First-principles data

According to rev-vdW-DF2, the (10-10) surface of La2Pd6Zn (space group P-3m1) (9.9 Å film) has a work function of 3.46 eV.